PBEsol on r2SCAN+rVV10 geometries gives a vacuum-separated Hf0.5Zr0.5O2 (111) slab containing 5 cation planes and constructed from the non-centrosymmetric orthorhombic structure (space group Pca2_1) (polarized along c, alternating planes of hafnium and zirconium, F⁻ attached to the positive face and fluorine substituted for oxygen on the negative face, 2 of each per 45 Å²) (remark: not checked against measurements) a vacuum level step across the film (positive-polarization side minus negative-polarization side) of 0.09 eV. r2SCAN on r2SCAN+rVV10 geometries predicts that a free-standing (011) film of 5 cation layers cut from polar orthorhombic (Pmn21) HfO2 (indexed on a 3.4 × 5.1 × 3.8 Å cell, with 2 × (O replaced by NH) on each face per 43 Å² cell) (remark: not checked against measurements; it may have no barrier to the lower form; sensitive to the arrangement of H; only metastable) has a vacuum level step across the film (positive-polarization side minus negative-polarization side) of -2.17 eV. r2SCAN+rVV10 gives a vacuum-separated ZrO2 (101) slab containing 8 cation planes and constructed from the non-centrosymmetric orthorhombic structure (space group Pca2_1) (polar axis [001], 1 added O (peroxo) per side per 37 Å² cell) (remark: not checked against measurements; it may have no barrier to the lower form; only metastable) a vacuum level step across the film (positive-polarization side minus negative-polarization side) of -2.87 eV.